Computed values

crystal  symmetry  theory  net magnetization [Bohr magnetons per atom]
tetragonal BiSc(PO4)2  I-4m2, #119  HSE06  0.00